Zn10SSe8Te (Cm) / HSE06 / computed minimum vertical band gap: 2.095 eV
Ga2In2Se3Te (P3m1), sheared by +2.25% between the [11-20] and [1-100] axes / PET-OMat-S+D3(BJ) (machine-learned potential) / strain-induced change in total energy: 0.900 meV per atom / shear stress τ: 0.472 GPa
ordered GaSb0.75As0.25 (P-43m) / PBEsol / mean atomic volume: 27.0 Å³ per atom
nickel monosilicide (NiSi) (Fm-3m) / LDA / DOS near E_F (about ±0.2 eV): 0.548 states/eV per atom / average band velocity magnitude at E_F: 8.306 10⁵ m/s / E − E(P213): 513.2 meV per atom
boron nitride (BN) (P-6m2) / LDA / frequency of the lowest Γ-point optical mode (negative values denote imaginary frequencies): 54.99 1/cm
ScPb2SbO6 (Imm2), -0.8% biaxial strain in the (100) plane / LDA / mean atomic volume: 13.1 Å³ per atom
InAlPAs (Pmm2) / PBEsol (remark: without LO-TO splitting) / ω_max(Γ): 399 1/cm
Li2Pd3SO8 (R-3m) / PBE / formation energy: -0.79 eV atom⁻¹